CaCdGe (P4/nmm) by GGA-PBEsol -> single-crystal elastic constant C33 100.7 GPa, single-crystal elastic constant C44 31.09 GPa, Voigt-Reuss-Hill Poisson ratio ν_VRH 0.248, polycrystalline longitudinal sound velocity 4.248 km/s, transverse elastic wave velocity in the polycrystal 2.459 km/s, Debye temperature from elastic constants 285.8 K
Zr4TiVN6 (P3m1) by GGA-PBEsol -> single-crystal elastic constant C33 452.3 GPa, single-crystal elastic constant C44 201.2 GPa, Voigt-Reuss-Hill Poisson ratio ν_VRH 0.258, polycrystalline longitudinal sound velocity 8.378 km/s, transverse elastic wave velocity in the polycrystal 4.782 km/s, Debye temperature from elastic constants 715.5 K
Cr₂GaB (P6₃/mmc) by GGA-PBEsol -> single-crystal elastic constant C33 308.3 GPa, single-crystal elastic constant C44 169.7 GPa, Voigt-Reuss-Hill Poisson ratio ν_VRH 0.242, polycrystalline longitudinal sound velocity 7.140 km/s, transverse elastic wave velocity in the polycrystal 4.163 km/s, Debye temperature from elastic constants 616.2 K
YPdHgGe2 (I-4m2) by HSE -> single-crystal elastic constant C33 154.3 GPa, single-crystal elastic constant C44 46.10 GPa, Voigt-Reuss-Hill Poisson ratio ν_VRH 0.329, polycrystalline longitudinal sound velocity 4.042 km/s, transverse elastic wave velocity in the polycrystal 2.039 km/s, Debye temperature from elastic constants 252.2 K